Relaxed structures from a DFT study of these cases:
- an O vacancy with added H near the interface of Al2O3 on GaN(0001)
- an O vacancy near the interface of Al2O3 on GaN(0001)

They can include metastable forms and reference structures, such as a clean host or a free molecule. Learned potentials proposed many of the starting structures, and made any amorphous part.

A periodic cell (Al52Ga75H5N75O78, charge +1), relaxed in HSE06:
285
Lattice="11.4785 0 0 -0.4415 11.47 0 -0.3313 -0.3754 23.6772" pbc="T T T"
N 7.854 5.499 0.044
N 0.793 10.09 0.039
N 8.741 2.456 0.122
N 2.526 4.008 0.097
N 10.952 4.79 0.117
N 6.537 0.177 0.237
N 0.338 1.69 0.197
N 4.746 6.269 0.155
N 6.958 8.558 0.155
N 3.901 9.369 0.188
N 1.683 7.068 0.259
N 10.04 7.836 0.312
N 9.15 10.887 0.3
Ga 5.157 1.484 0.682
Ga 2.158 2.195 0.711
Ga 7.355 3.738 0.677
Ga 10.479 3.015 0.767
Ga 4.311 4.478 0.756
Ga 1.219 5.25 0.802
Ga 9.578 6.003 0.803
Ga 6.549 6.755 0.771
Ga 3.481 7.576 0.818
Ga 0.342 8.362 0.84
Ga 5.665 9.834 0.828
Ga 2.542 10.629 0.75
Ga 10.966 11.341 0.8
Ga 8.297 0.733 0.859
Ga 8.679 9.084 0.897
N 5.189 1.452 2.669
N 2.122 2.212 2.678
N 10.511 2.983 2.719
N 7.398 3.739 2.674
N 4.314 4.503 2.714
N 1.235 5.276 2.743
N 6.532 6.798 2.729
N 2.547 10.633 2.713
N 10.962 11.385 2.741
N 8.291 0.701 2.783
N 9.618 6.024 2.752
N 3.446 7.574 2.754
N 0.362 8.344 2.773
N 8.726 9.1 2.816
N 5.65 9.866 2.762
Ga 3.438 0.946 3.349
Ga 5.643 3.226 3.332
Ga 6.511 0.194 3.369
Ga 0.364 1.709 3.355
Ga 8.735 2.495 3.359
Ga 2.556 3.989 3.357
Ga 10.951 4.761 3.38
Ga 7.845 5.511 3.351
Ga 4.767 6.284 3.359
Ga 1.683 7.056 3.39
Ga 10.067 7.814 3.384
Ga 6.957 8.58 3.402
Ga 3.874 9.367 3.374
Ga 0.805 10.126 3.404
Ga 9.188 10.896 3.392
N 6.526 0.191 5.321
N 3.435 0.952 5.311
N 0.37 1.71 5.314
N 8.754 2.483 5.313
N 5.648 3.237 5.295
N 2.556 4.001 5.317
N 10.962 4.766 5.334
N 7.86 5.533 5.303
N 4.767 6.304 5.314
N 1.683 7.061 5.338
N 10.08 7.827 5.336
N 6.973 8.604 5.343
N 3.877 9.371 5.328
N 0.804 10.127 5.35
N 9.203 10.9 5.339
Ga 8.3 0.694 5.942
Ga 5.197 1.459 5.949
Ga 7.418 3.75 5.922
Ga 4.324 4.517 5.931
Ga 9.627 6.04 5.942
Ga 6.539 6.811 5.935
Ga 8.755 9.111 5.949
Ga -0.07 -0.063 5.984
Ga 2.123 2.225 5.975
Ga 10.526 2.977 5.952
Ga 1.248 5.281 5.976
Ga 3.446 7.584 5.958
Ga 0.367 8.341 5.974
Ga 5.642 9.879 5.963
Ga 2.564 10.646 5.983
N -0.049 -0.061 7.947
N 8.308 0.685 7.896
N 5.191 1.461 7.902
N 2.126 2.243 7.946
N 10.543 2.971 7.91
N 7.431 3.751 7.868
N 4.326 4.534 7.884
N 1.252 5.295 7.948
N 9.634 6.045 7.895
N 6.554 6.832 7.88
N 3.446 7.595 7.912
N 0.384 8.347 7.93
N 8.776 9.122 7.898
N 5.642 9.884 7.918
N 2.564 10.655 7.942
Ga 6.532 0.206 8.536
Ga 8.761 2.47 8.488
Ga 5.656 3.25 8.475
Ga 10.95 4.765 8.523
Ga 7.857 5.539 8.49
Ga 4.788 6.325 8.494
Ga 10.091 7.833 8.518
Ga 7.002 8.626 8.501
Ga 9.214 10.905 8.547
Ga 3.434 0.963 8.595
Ga 0.38 1.711 8.607
Ga 2.583 4.023 8.571
Ga 1.702 7.084 8.585
Ga 3.876 9.373 8.573
Ga 0.818 10.119 8.6
N 8.771 2.47 10.423
N 5.667 3.264 10.4
N 4.819 6.344 10.424
N 7.031 8.66 10.444
N 6.519 0.229 10.49
N 10.93 4.76 10.483
N 7.839 5.532 10.451
N 10.103 7.819 10.462
N 3.863 9.374 10.538
N 9.25 10.919 10.501
N 3.398 0.981 10.569
N 0.388 1.712 10.616
N 2.607 4.061 10.568
N 1.719 7.088 10.581
N 0.833 10.089 10.575
Ga 7.435 3.727 10.982
Ga 4.428 4.574 11.049
Ga 9.582 6.046 11.032
Ga 5.669 9.9 11.046
Ga 8.31 0.697 11.125
Ga 5.19 1.517 11.116
Ga 10.487 2.972 11.092
Ga 1.221 5.307 11.091
Ga 6.566 6.864 11.051
Ga 8.808 9.142 11.067
Ga -0.035 -0.102 11.222
Ga 3.517 7.567 11.18
Ga 0.357 8.316 11.201
Ga 2.567 10.659 11.237
Ga 2.14 2.303 11.252
H 8.382 0.717 12.667
O 7.424 3.389 12.831
O 6.752 7.244 12.85
O 4.977 1.862 12.892
O 4.901 4.669 12.887
O 0.771 5.339 12.91
O 9.387 6.25 12.912
O 9.103 9.069 12.928
O 5.425 9.816 12.872
O 10.371 3.016 13.04
O 3.959 7.274 12.973
O 1.81 2.749 13.119
O 0.092 8.104 13.131
O -0.179 10.979 13.056
O 2.636 10.882 13.156
Al 5.769 3.237 13.575
Al 8.307 7.657 13.629
Al -0.451 6.5 13.671
Al 8.764 2.831 13.841
Al 0.372 3.784 13.781
Al 5.387 8.185 13.821
Al 10.666 9.528 13.916
Al 4.269 10.696 13.899
Al 4.158 5.802 14.054
Al 1.64 -0.093 14.332
O 8.583 1.281 14.737
Al 2.671 2.708 14.688
O 10.876 5.067 14.817
H 2.665 6.167 14.856
O 7.07 8.513 14.856
O 5.425 0.368 15.011
O 3.881 3.998 15.047
O 4.343 9.272 14.968
O 5.208 6.738 15.093
O 9.642 7.313 15.056
O 0.344 0.956 15.152
O 6.414 2.917 15.217
O 0.749 9.868 15.23
O 9.497 10.241 15.201
O 2.91 1.04 15.264
O 8.757 3.839 15.251
Al 10.097 0.521 15.383
Al 9.167 5.525 15.359
Al 6.934 1.092 15.54
O 1.149 3.41 15.478
O 7.485 5.798 15.936
Al 8.018 9.589 15.93
Al 6.56 7.286 16.188
Al 7.282 4.03 16.413
Al 4.426 0.876 16.472
Al 0.012 4.838 16.503
Al 2.439 6.512 16.458
O 7.235 11.024 16.51
Al 0.529 1.945 16.71
O 0.77 6.354 16.664
Al 4.086 9.139 16.663
Al 4.283 4.05 16.788
O 2.549 8.241 16.769
Al 1.007 9.225 16.844
O 10.259 1.361 16.899
O 9.827 5.688 17.056
Al 9.721 7.497 17.096
O 8.085 8.217 17.054
O 6.133 1.389 17.166
O 3.799 2.427 17.279
O 5.347 8.037 17.363
O 10.832 8.841 17.396
O 3.918 10.758 17.408
O 5.851 4.446 17.486
O 3.201 5.294 17.478
O -0.12 3.473 17.607
O 8.441 3.739 17.836
Al 7.134 0.31 18.038
O 1.475 1.369 18.113
Al 9.531 2.41 18.087
O 1.549 9.872 18.471
Al 9.056 5.262 18.738
O 8.456 1.12 18.774
Al 3.313 2.341 19
O 9.731 7.192 18.984
Al 5.055 7.67 19.087
Al 10.279 9.289 19.086
Al 1.513 -0.019 19.224
O 5.875 10.747 19.205
O 2.104 3.673 19.341
Al 5.862 4.63 19.317
O 8.673 10.072 19.343
Al 4.052 10.646 19.334
O -0.649 11 19.29
Al 2.879 5.334 19.395
O 1.615 6.647 19.428
O 3.713 8.802 19.372
Al 0.274 3.424 19.456
O 4.617 6.012 19.475
O 3.379 0.612 19.578
O 10.523 2.144 19.565
O 10.666 4.912 19.575
Al 1.908 8.451 19.643
Al 9.827 0.446 19.7
O 4.784 3.247 19.724
O 7.532 5.197 19.736
Al -0.215 6.651 19.857
O 6.487 8.086 19.945
Al 7.096 9.68 19.875
O 0.093 8.508 20.085
O 1.565 -0.282 21.132
O 0.533 3.589 21.343
O 3.008 5.137 21.309
O 3.946 10.612 21.297
O 9.29 0.599 21.426
O 6.722 2.083 21.366
O 5.793 4.769 21.512
O 2.026 8.647 21.458
O 3.379 2.271 21.565
Al 5.227 2.918 21.598
O 8.947 3.847 21.604
O 10.783 6.337 21.591
O 7.225 9.755 21.638
Al 3.146 0.448 21.69
Al 7.6 5.127 21.682
O 8.016 6.922 21.738
O 4.813 7.651 21.737
O 10.015 9.26 21.761
Al 0.46 9.589 21.771
Al 8.338 2.122 21.914
Al 2.227 3.634 21.896
Al 10.596 4.52 21.9
Al 6.621 8.066 21.899
Al 4.458 5.899 21.967
Al 3.645 9.006 22.016
Al 9.617 7.532 22.17
Al 8.747 10.461 22.166
H 6.246 -0.224 22.896
H -0.011 1.297 22.855
H 1.343 6.721 22.919
N 3.09 0.509 23.658
N 5.254 2.867 23.658

A periodic cell (Al52Ga75H5N75O78, charge +1), relaxed in HSE06:
285
Lattice="11.4785 0 0 -0.4415 11.47 0 -0.3313 -0.3754 23.6772" pbc="T T T"
N 7.855 5.506 0.037
N 0.791 10.101 0.042
N 8.74 2.463 0.118
N 2.524 4.029 0.074
N 10.953 4.797 0.113
N 6.95 8.563 0.147
N 6.532 0.18 0.236
N 0.333 1.699 0.198
N 4.736 6.281 0.164
N 3.888 9.373 0.177
N 1.674 7.077 0.261
N 10.036 7.842 0.3
N 9.15 10.899 0.289
Ga 5.154 1.496 0.671
Ga 2.153 2.216 0.7
Ga 7.353 3.748 0.676
Ga 2.539 10.643 0.744
Ga 10.474 3.022 0.772
Ga 4.308 4.484 0.754
Ga 1.218 5.257 0.806
Ga 9.572 6.009 0.802
Ga 6.547 6.757 0.769
Ga 3.47 7.584 0.826
Ga 0.334 8.369 0.842
Ga 5.654 9.834 0.823
Ga 10.962 11.349 0.806
Ga 8.294 0.739 0.858
Ga 8.673 9.092 0.889
N 5.182 1.448 2.664
N 2.11 2.212 2.674
N 10.502 2.98 2.724
N 7.394 3.735 2.679
N 4.304 4.498 2.717
N 1.224 5.27 2.749
N 6.526 6.789 2.734
N 2.538 10.627 2.71
N 10.951 11.379 2.747
N 8.286 0.695 2.784
N 9.609 6.018 2.756
N 3.434 7.567 2.764
N 0.349 8.335 2.777
N 8.716 9.092 2.812
N 5.642 9.855 2.762
Ga 3.427 0.942 3.34
Ga 5.637 3.221 3.331
Ga 6.503 0.186 3.365
Ga 0.351 1.704 3.36
Ga 8.727 2.49 3.369
Ga 2.546 3.984 3.365
Ga 10.94 4.755 3.393
Ga 7.838 5.504 3.366
Ga 4.761 6.278 3.367
Ga 1.669 7.048 3.402
Ga 10.053 7.805 3.398
Ga 6.951 8.568 3.409
Ga 3.865 9.361 3.378
Ga 0.793 10.115 3.406
Ga 9.177 10.883 3.401
N 6.517 0.172 5.319
N 3.419 0.932 5.303
N 0.345 1.689 5.322
N 8.745 2.468 5.327
N 5.641 3.222 5.297
N 2.54 3.984 5.328
N 7.85 5.514 5.327
N 4.76 6.286 5.329
N 3.866 9.35 5.335
N 10.947 4.748 5.35
N 1.666 7.039 5.354
N 10.061 7.801 5.355
N 6.964 8.576 5.357
N 0.783 10.097 5.353
N 9.184 10.867 5.351
Ga 8.293 0.676 5.947
Ga 5.184 1.441 5.935
Ga 7.407 3.73 5.946
Ga 4.314 4.495 5.937
Ga 11.39 -0.091 5.989
Ga 2.102 2.2 5.971
Ga 10.512 2.963 5.983
Ga 1.227 5.26 6
Ga 9.616 6.016 5.979
Ga 6.53 6.787 5.969
Ga 3.431 7.561 5.966
Ga 0.344 8.312 5.998
Ga 8.74 9.079 5.987
Ga 5.636 9.858 5.963
Ga 2.542 10.623 5.973
N -0.077 -0.111 7.949
N 8.306 0.658 7.899
N 5.175 1.433 7.883
N 2.095 2.197 7.936
N 7.415 3.72 7.899
N 4.314 4.499 7.893
N 9.621 6.002 7.939
N 6.542 6.794 7.931
N 3.431 7.562 7.927
N 5.638 9.858 7.92
N 2.529 10.616 7.927
N 10.529 2.951 7.951
N 1.228 5.26 7.979
N 0.349 8.293 7.959
N 8.752 9.065 7.95
Ga 6.526 0.192 8.514
Ga 8.746 2.438 8.527
Ga 5.639 3.211 8.49
Ga 4.764 6.284 8.511
Ga 3.862 9.358 8.539
Ga 3.418 0.924 8.561
Ga 0.35 1.654 8.619
Ga 2.564 3.971 8.559
Ga 10.931 4.741 8.609
Ga 7.858 5.497 8.554
Ga 1.683 7.049 8.61
Ga 10.069 7.772 8.604
Ga 6.97 8.594 8.552
Ga 0.783 10.067 8.612
Ga 9.191 10.861 8.568
N 5.637 3.209 10.426
N 6.519 0.238 10.451
N 3.395 0.925 10.517
N 8.755 2.435 10.463
N 2.599 3.967 10.532
N 7.84 5.482 10.52
N 4.781 6.296 10.465
N 6.955 8.629 10.537
N 3.849 9.385 10.49
N 9.204 10.85 10.516
N 0.346 1.609 10.618
N 10.931 4.735 10.603
N 1.73 7.039 10.617
N 10.069 7.734 10.565
N 0.786 9.997 10.58
Ga 4.383 4.504 11.047
Ga 6.549 6.807 11.046
Ga 5.163 1.463 11.099
Ga 10.485 2.908 11.127
Ga 7.397 3.67 11.057
Ga 1.271 5.235 11.117
Ga 3.52 7.609 11.119
Ga 8.766 9.084 11.108
Ga 5.609 9.96 11.052
Ga 8.295 0.656 11.159
Ga 2.11 2.198 11.201
Ga 2.51 10.62 11.18
Ga 9.562 5.987 11.284
Ga 0.337 8.219 11.297
Ga -0.531 11.25 11.271
H 8.339 0.589 12.698
O 4.846 1.682 12.949
O 7.306 3.217 12.863
O 4.955 4.658 12.877
O 4.157 7.665 12.921
O 8.941 8.898 12.947
O 5.248 10.32 12.854
O 1.815 2.487 13.042
O 1.245 5.112 12.964
O 6.572 6.964 12.953
O 2.454 10.923 13.04
O 10.391 2.97 13.054
O 9.052 6.068 13.125
O -0.35 10.682 13.079
O 0.173 7.841 13.209
Al 5.032 6.252 13.585
Al 8.121 7.538 13.706
Al 5.606 3.14 13.757
Al 0.476 3.648 13.75
Al 4.471 -0.046 13.873
Al 8.741 2.864 13.865
Al 5.12 8.902 13.857
Al 0.863 6.439 14.139
Al 10.497 9.165 14.051
Al 1.054 11.104 14.237
H 2.588 6.656 14.363
Al 2.745 2.439 14.564
O -0.383 5.083 14.684
O 8.666 1.319 14.768
O 6.762 8.625 14.805
O 4.121 3.489 14.947
Al 9.375 5.676 14.9
O 4.112 9.68 15.018
O 5.588 0.548 15.101
O 3.13 0.785 15.132
O 9.56 7.604 15.065
O 0.439 0.78 15.175
O 8.887 4.006 15.155
O 0.668 9.628 15.193
O 9.397 10.233 15.216
O 6.624 2.98 15.257
O 4.832 6.638 15.311
Al 10.158 0.493 15.369
O 1.3 3.197 15.364
O 7.485 5.983 15.634
Al 7.075 1.211 15.662
Al 7.881 9.643 15.887
O 1.069 6.402 16.048
Al 2.898 6.598 16.064
Al 6.412 7.325 16.165
Al 7.437 4.237 16.279
Al 0.032 5.02 16.448
Al 4.566 0.923 16.553
O 7.246 11.09 16.583
Al 0.615 1.996 16.65
Al 4.365 3.991 16.653
Al 4.033 9.309 16.702
O 10.332 1.496 16.811
O 2.623 8.237 16.764
Al 1.009 9.088 16.815
O 9.936 5.83 16.865
Al 9.567 7.575 16.983
O 7.916 8.263 17.002
O 3.234 5.268 17.24
O 6.213 1.493 17.282
O 3.839 2.417 17.294
O 5.291 8.162 17.341
O 5.928 4.542 17.36
O 10.816 8.78 17.389
O 0.054 3.616 17.506
O 3.983 10.862 17.532
O 8.539 3.872 17.737
Al 9.568 2.49 18.02
Al 7.172 0.366 18.12
O 1.524 1.4 18.078
O 1.528 9.858 18.41
Al 9.079 5.349 18.695
O 8.53 1.205 18.754
O 9.631 7.161 18.925
Al 3.346 2.375 18.996
Al 10.307 9.362 19.027
Al 5.034 7.725 19.058
Al 1.552 0 19.168
Al 5.882 4.663 19.192
Al 2.889 5.389 19.242
O -0.623 11.059 19.232
O 2.157 3.731 19.288
O 4.612 6.041 19.33
O 1.582 6.674 19.291
O 8.701 10.106 19.31
O 5.929 10.8 19.289
Al 0.332 3.513 19.373
O 3.707 8.856 19.408
Al 4.106 10.699 19.415
O 10.594 2.227 19.474
O 10.694 4.963 19.477
O 3.379 0.641 19.619
Al 1.894 8.468 19.605
Al 9.892 0.539 19.68
O 4.836 3.284 19.682
O 7.534 5.195 19.698
Al -0.262 6.688 19.805
O 6.476 8.101 19.922
Al 7.143 9.671 19.86
O 0.059 8.513 20.034
O 1.562 -0.28 21.11
O 0.553 3.659 21.288
O 3.012 5.204 21.253
O 3.947 10.638 21.33
O 9.331 0.639 21.403
O 6.735 2.115 21.358
O 2 8.644 21.43
O 3.391 2.327 21.537
O 5.784 4.813 21.517
O 10.762 6.348 21.548
Al 5.244 2.969 21.564
O 8.962 3.867 21.584
Al 7.593 5.14 21.645
O 7.269 9.746 21.623
Al 3.134 0.488 21.673
O 8.011 6.933 21.719
O 4.806 7.662 21.72
O 10.037 9.279 21.762
Al 0.458 9.608 21.774
Al 8.347 2.149 21.912
Al 2.242 3.701 21.86
Al 10.608 4.537 21.9
Al 6.617 8.074 21.889
Al 4.446 5.919 21.98
Al 3.624 9.009 21.998
Al 9.612 7.546 22.157
Al 8.772 10.489 22.15
H 6.24 -0.224 22.895
H -0.022 1.302 22.857
H 1.34 6.728 22.92
N 3.082 0.531 23.645
N 5.255 2.881 23.652

A periodic cell (Al52Ga75H5N75O78, net moment 1 μB), relaxed in HSE06:
285
Lattice="11.4785 0 0 -0.4415 11.47 0 -0.3313 -0.3754 23.6772" pbc="T T T"
N 7.859 5.497 0.042
N 0.791 10.089 0.037
N 8.74 2.455 0.112
N 2.525 4.005 0.084
N 10.953 4.786 0.122
N 6.536 0.173 0.235
N 0.335 1.688 0.195
N 4.744 6.265 0.164
N 6.959 8.553 0.151
N 3.902 9.364 0.186
N 1.681 7.063 0.256
N 10.043 7.83 0.29
N 9.152 10.886 0.285
Ga 5.156 1.484 0.672
Ga 2.157 2.194 0.703
Ga 7.353 3.737 0.67
Ga 2.542 10.627 0.74
Ga 8.299 0.731 0.85
Ga 10.474 3.011 0.769
Ga 4.31 4.471 0.751
Ga 1.222 5.244 0.801
Ga 9.575 6.003 0.8
Ga 6.551 6.749 0.768
Ga 3.479 7.573 0.817
Ga 0.339 8.358 0.833
Ga 5.666 9.828 0.824
Ga 10.964 11.338 0.797
Ga 8.682 9.081 0.882
N 5.182 1.448 2.664
N 2.111 2.208 2.674
N 10.501 2.979 2.721
N 7.394 3.733 2.674
N 4.305 4.495 2.715
N 1.226 5.268 2.744
N 6.527 6.79 2.73
N 2.539 10.628 2.706
N 10.953 11.381 2.74
N 8.287 0.697 2.777
N 9.611 6.019 2.752
N 3.436 7.567 2.755
N 0.352 8.336 2.769
N 8.721 9.094 2.806
N 5.646 9.859 2.761
Ga 3.43 0.942 3.342
Ga 5.638 3.221 3.332
Ga 6.506 0.19 3.364
Ga 0.352 1.705 3.359
Ga 8.726 2.491 3.368
Ga 2.548 3.982 3.362
Ga 10.941 4.755 3.387
Ga 7.839 5.503 3.358
Ga 4.761 6.277 3.359
Ga 1.671 7.049 3.394
Ga 10.057 7.806 3.389
Ga 6.953 8.571 3.401
Ga 3.866 9.362 3.369
Ga 0.795 10.118 3.4
Ga 9.178 10.888 3.393
N 6.516 0.187 5.314
N 3.421 0.945 5.303
N 0.348 1.705 5.318
N 8.742 2.48 5.325
N 5.641 3.232 5.296
N 2.539 3.993 5.322
N 10.944 4.757 5.341
N 7.848 5.524 5.312
N 4.757 6.295 5.315
N 1.663 7.049 5.343
N 10.061 7.812 5.34
N 6.962 8.591 5.344
N 3.863 9.362 5.321
N 0.783 10.114 5.345
N 9.185 10.889 5.34
Ga 5.184 1.454 5.944
Ga 7.406 3.744 5.948
Ga 4.312 4.507 5.933
Ga 11.39 -0.072 5.985
Ga 8.289 0.691 5.952
Ga 2.104 2.213 5.977
Ga 10.51 2.975 5.983
Ga 1.224 5.268 5.992
Ga 9.611 6.027 5.967
Ga 6.528 6.799 5.951
Ga 3.431 7.574 5.953
Ga 0.343 8.329 5.984
Ga 8.742 9.099 5.963
Ga 5.63 9.874 5.954
Ga 2.545 10.637 5.973
N -0.075 -0.074 7.941
N 8.295 0.684 7.903
N 5.174 1.457 7.891
N 2.098 2.221 7.941
N 10.524 2.973 7.948
N 7.415 3.748 7.898
N 4.31 4.521 7.883
N 9.609 6.024 7.92
N 6.537 6.818 7.898
N 3.425 7.581 7.904
N 0.344 8.326 7.939
N 8.757 9.104 7.911
N 5.625 9.884 7.901
N 2.536 10.64 7.923
N 1.218 5.274 7.965
Ga 6.516 0.205 8.535
Ga 8.742 2.465 8.536
Ga 5.637 3.239 8.496
Ga 4.764 6.311 8.5
Ga 6.974 8.623 8.506
Ga 3.859 9.368 8.546
Ga 3.419 0.947 8.58
Ga 0.352 1.689 8.63
Ga 2.565 3.998 8.564
Ga 10.916 4.767 8.601
Ga 7.842 5.533 8.557
Ga 1.675 7.069 8.578
Ga 10.055 7.8 8.565
Ga 0.788 10.104 8.597
Ga 9.194 10.893 8.56
N 5.641 3.251 10.421
N 4.775 6.33 10.431
N 6.983 8.673 10.438
N 6.501 0.243 10.477
N 3.393 0.952 10.537
N 8.754 2.472 10.472
N 2.596 4.012 10.538
N 7.81 5.538 10.521
N 10.045 7.771 10.512
N 3.844 9.376 10.494
N 9.22 10.904 10.504
N 0.354 1.668 10.63
N 10.899 4.776 10.592
N 1.689 7.063 10.559
N 0.796 10.056 10.557
Ga 5.167 1.506 11.132
Ga 7.397 3.721 11.055
Ga 4.396 4.553 11.061
Ga 1.24 5.27 11.085
Ga 6.513 6.883 11.067
Ga 3.475 7.588 11.121
Ga 8.764 9.131 11.07
Ga 5.63 9.928 11.052
Ga 8.287 0.685 11.155
Ga 2.125 2.245 11.227
Ga 10.482 2.955 11.153
Ga 0.314 8.28 11.194
Ga 2.532 10.635 11.199
Ga -0.073 -0.162 11.272
Ga 9.527 6.043 11.268
H 8.331 0.633 12.694
O 6.559 7.405 12.836
O 4.899 1.798 12.928
O 7.343 3.333 12.871
O 4.871 4.696 12.905
O 3.838 7.43 12.943
O 9.032 9.017 12.908
O 5.315 9.999 12.864
O 1.165 5.213 12.951
O 1.848 2.574 13.072
O 10.415 3.059 13.085
O 9.008 6.159 13.127
O 0.101 7.981 13.072
O -0.266 10.8 13.079
O 2.547 10.874 13.08
Al 5.637 3.199 13.74
Al 8.133 7.707 13.652
Al 0.503 3.718 13.818
Al 5.275 8.412 13.821
Al 8.746 2.897 13.886
Al 4.221 5.995 13.906
Al 4.172 10.959 13.907
Al 0.646 6.579 14.007
Al 10.552 9.298 14.003
Al 1.136 11.189 14.296
Al 2.775 2.439 14.599
O 8.668 1.327 14.746
O -0.36 5.22 14.815
H 2.863 5.733 14.882
Al 9.279 5.736 14.919
O 6.98 8.646 14.854
O 5.539 0.461 15.043
O 4.155 3.513 14.996
O 4.233 9.456 14.952
O 5.125 6.911 15.062
O 9.624 7.604 15.098
O 0.414 0.843 15.158
O 3.024 0.773 15.216
O 6.668 2.948 15.236
O 8.953 4.012 15.19
O 0.698 9.696 15.212
O 9.455 10.255 15.205
Al 10.151 0.509 15.362
O 1.317 3.216 15.412
Al 7.037 1.16 15.609
O 7.509 5.931 15.686
Al 7.981 9.65 15.941
Al 6.529 7.35 16.138
Al 7.458 4.198 16.311
Al 2.4 6.43 16.413
Al 4.503 0.835 16.509
Al -0.2 4.982 16.612
Al 4.051 9.143 16.635
O 7.28 11.101 16.565
Al 0.595 1.954 16.658
Al 4.358 3.94 16.725
O 2.564 8.169 16.757
Al 0.988 9.115 16.841
O 10.318 1.37 16.873
O 9.721 5.808 16.965
O 0.798 6.294 16.996
Al 9.62 7.587 17.011
O 7.981 8.281 17.08
O 6.15 1.423 17.223
O 3.811 2.355 17.293
O 5.325 8.068 17.345
O 5.928 4.489 17.38
O 3.264 5.212 17.389
O 10.797 8.852 17.414
O -0.112 3.488 17.531
O 3.961 10.736 17.451
O 8.509 3.796 17.785
Al 9.593 2.45 18.04
Al 7.16 0.364 18.091
O 1.5 1.378 18.113
O 1.557 9.836 18.445
Al 9.06 5.341 18.701
O 8.501 1.184 18.778
Al 3.3 2.32 18.983
O 9.702 7.212 18.995
Al 5.06 7.676 19.056
Al 10.276 9.281 19.095
Al 1.53 -0.04 19.193
Al 5.886 4.633 19.205
O 5.906 10.78 19.244
O 2.118 3.677 19.323
Al 2.919 5.321 19.341
Al 4.086 10.642 19.346
O -0.631 10.997 19.294
Al 0.299 3.456 19.409
O 4.645 6.009 19.413
O 3.732 8.806 19.412
O 8.685 10.1 19.354
O 10.573 2.169 19.537
O 10.695 4.942 19.472
O 1.674 6.642 19.484
O 3.388 0.594 19.592
Al 1.931 8.44 19.649
Al 9.865 0.48 19.684
O 4.801 3.269 19.68
O 7.533 5.198 19.707
Al -0.193 6.654 19.808
O 6.483 8.09 19.938
Al 7.113 9.675 19.864
O 0.109 8.498 20.076
O 1.575 -0.29 21.125
O 0.541 3.626 21.319
O 3.049 5.12 21.292
O 3.97 10.615 21.316
O 9.313 0.614 21.416
O 6.728 2.095 21.355
O 3.393 2.278 21.542
O 5.803 4.773 21.531
O 2.031 8.652 21.469
Al 5.234 2.943 21.559
O 8.96 3.853 21.589
O 10.779 6.318 21.555
O 7.242 9.745 21.633
Al 3.157 0.448 21.668
Al 7.6 5.125 21.652
O 8.016 6.916 21.727
O 4.821 7.64 21.744
O 10.027 9.256 21.749
Al 0.469 9.588 21.761
Al 8.345 2.127 21.899
Al 2.237 3.643 21.873
Al 10.605 4.521 21.912
Al 6.624 8.062 21.888
Al 4.471 5.892 21.976
Al 3.655 9.001 22.008
Al 9.625 7.521 22.141
Al 8.762 10.465 22.144
H 6.241 -0.232 22.893
H -0.019 1.294 22.854
H 1.344 6.715 22.915
N 3.089 0.511 23.649
N 5.254 2.866 23.653
